Simulation summary

Calculations on Ni substituting for Si at the coincidence interface of C54 TiSi2(001) with Si-terminated 3C-SiC(111) (substituting on the most compressed Si site, one solute atom per 0.59 nm², matched at 3:7 surface cells, rotated by 10.7°, SiC strained by 1.6% and 1%, with a the shortest axis and c the longest) with r²SCAN (remark: not checked against measurements; an idealized interface, with no sites tried inside the SiC) yield a segregation energy relative to a substitutional site in bulk TiSi2 (negative = favorable segregation) of -1.23 eV.

Calculations on B substituting for Si at the coincidence interface of C54 TiSi2(001) with N-terminated wurtzite AlN(000-1) (substituting on the most compressed Si site, one solute atom per 0.79 nm², matched at 4:9 surface cells, rotated by 0.1°, AlN strained by 2.5% and 1.9%, with a the shortest axis and c the longest) with r²SCAN (remark: not checked against measurements; an idealized interface, with no sites tried inside the AlN; a lower, rearranged form isn't counted; the solute relaxes over 1 Å off that site) yield a segregation energy relative to a substitutional site in bulk TiSi2 (negative = favorable segregation) of -0.51 eV.

With r²SCAN, we obtain for substitutional P on Ti sites at the (101) twin boundary of C54-TiSi2 (substituting on the most compressed Ti site, one solute atom per 0.80 nm², with a the shortest axis and c the longest) (remark: not checked against measurements) a segregation energy relative to a substitutional site in bulk TiSi2 (negative = favorable segregation) of 0.06 eV.

Calculations on Ru substituting for Ti at the coincidence interface of C54 TiSi2(001) with bcc Ta(110) (substituting on the most open Ti site, one solute atom per 1.18 nm², matched at 6:15 surface cells, rotated by 10.7°, Ta strained by 1.6% and 0.2%, with a the shortest axis and c the longest) with r²SCAN (remark: not checked against measurements; an idealized interface, with no sites tried inside the Ta) yield a segregation energy relative to a substitutional site in bulk TiSi2 (negative = favorable segregation) of -0.51 eV.